Computed values

r2SCAN gives orthorhombic intermetallic RhPt5Cu2 (Pbam, no. 55) an unscreened Drude ħω_p of 5.64 eV, a minimum unscreened plasma energy over polarizations of 5.46 eV, a first (lowest) plasmon energy of 23.06 eV, a localized surface plasmon resonance quality factor −ε_1/ε_2 at 633 nm of 0.90, a solar absorptivity of the opaque material of 22 % and a VLT (10 nm film) of 18 %.